{"formula": "Mg2Na2P3O9N", "sg": "P2_13, cubic", "xc": "r2SCAN meta-GGA", "Vzz(P) [×10²¹ V/m²]": 4.55, "asymmetry parameter of the electric field gradient at P": 0.27, "Vzz(N) [×10²¹ V/m²]": -7.30, "asymmetry parameter of the electric field gradient at N": 0.00, "unsigned quadrupole coupling constant (QCC) of N [MHz]": 3.61, "highest NQR transition frequency for N [MHz]": 2.70}
{"formula": "ZnRh2Zr", "sg": "P4/mmm, tetragonal", "xc": "r2SCAN meta-GGA", "Vzz(Zr) [×10²¹ V/m²]": 2.64, "asymmetry parameter of the electric field gradient at Zr": 0.00, "unsigned quadrupole coupling constant (QCC) of Zr [MHz]": 11.2, "highest NQR transition frequency for Zr [MHz]": 3.37, "Vzz(Rh) [×10²¹ V/m²]": -7.22, "asymmetry parameter of the electric field gradient at Rh": 0.00}
{"formula": "MnZrHf4Sb2", "sg": "I4/mcm, tetragonal", "xc": "r2SCAN meta-GGA", "Vzz(Hf) [×10²¹ V/m²]": 12.0, "asymmetry parameter of the electric field gradient at Hf": 0.39, "unsigned quadrupole coupling constant (QCC) of Hf [MHz]": 974, "highest NQR transition frequency for Hf [MHz]": 205, "Vzz(Zr) [×10²¹ V/m²]": 6.16, "asymmetry parameter of the electric field gradient at Zr": 0.00}
{"formula": "C9H24Cl2N2O", "sg": "P-1", "xc": "r2SCAN+rVV10", "Vzz(O) [×10²¹ V/m²]": -16.6, "asymmetry parameter of the electric field gradient at O": 0.97, "unsigned quadrupole coupling constant (QCC) of O [MHz]": 10.3, "highest NQR transition frequency for O [MHz]": 2.73}
{"formula": "Nb2V5Mo4", "sg": "P-1", "xc": "r2SCAN meta-GGA", "Vzz(Nb) [×10²¹ V/m²]": -3.88, "asymmetry parameter of the electric field gradient at Nb": 0.74, "unsigned quadrupole coupling constant (QCC) of Nb [MHz]": 30.0, "highest NQR transition frequency for Nb [MHz]": 4.77}
{"formula": "C18H30O2", "sg": "P-1", "xc": "r2SCAN+rVV10", "Vzz(O) [×10²¹ V/m²]": 17.9, "asymmetry parameter of the electric field gradient at O": 0.70, "unsigned quadrupole coupling constant (QCC) of O [MHz]": 11.1, "highest NQR transition frequency for O [MHz]": 3.07}
{"formula": "Ca4SiAs", "sg": "P4/mmm", "xc": "r2SCAN meta-GGA", "Vzz(As) [×10²¹ V/m²]": -0.68, "asymmetry parameter of the electric field gradient at As": 0.00, "unsigned quadrupole coupling constant (QCC) of As [MHz]": 5.09, "highest NQR transition frequency for As [MHz]": 2.55}
{"formula": "CuMgNaH4", "sg": "P2_1/m, monoclinic", "xc": "r2SCAN meta-GGA", "Vzz(Na) [×10²¹ V/m²]": 0.48, "asymmetry parameter of the electric field gradient at Na": 0.66, "unsigned quadrupole coupling constant (QCC) of Na [MHz]": 1.19, "highest NQR transition frequency for Na [MHz]": 0.639, "Vzz(Mg) [×10²¹ V/m²]": -1.12, "asymmetry parameter of the electric field gradient at Mg": 0.68}
{"formula": "Ca8InAl2", "sg": "Immm", "xc": "r2SCAN meta-GGA", "Vzz(In) [×10²¹ V/m²]": 3.60, "asymmetry parameter of the electric field gradient at In": 0.59, "unsigned quadrupole coupling constant (QCC) of In [MHz]": 67.3, "highest NQR transition frequency for In [MHz]": 10.9, "Vzz(Al) [×10²¹ V/m²]": 1.02, "asymmetry parameter of the electric field gradient at Al": 0.99}
{"formula": "RhFe8Nb3", "sg": "P3m1, trigonal", "xc": "r2SCAN meta-GGA", "Vzz(Rh) [×10²¹ V/m²]": -0.17, "asymmetry parameter of the electric field gradient at Rh": 0.00}
{"formula": "Sn3Rh9Zr3Si2", "sg": "P-62m, hexagonal", "xc": "r2SCAN meta-GGA", "Vzz(Si) [×10²¹ V/m²]": -2.11, "asymmetry parameter of the electric field gradient at Si": 0.00}
{"formula": "tin disulfide (SnS2)", "sg": "R-3m, rhombohedral", "xc": "r2SCAN+rVV10", "Vzz(Sn) [×10²¹ V/m²]": 1.07, "asymmetry parameter of the electric field gradient at Sn": 0.00, "Vzz(S) [×10²¹ V/m²]": -5.21, "asymmetry parameter of the electric field gradient at S": 0.00, "unsigned quadrupole coupling constant (QCC) of S [MHz]": 8.74, "highest NQR transition frequency for S [MHz]": 4.37}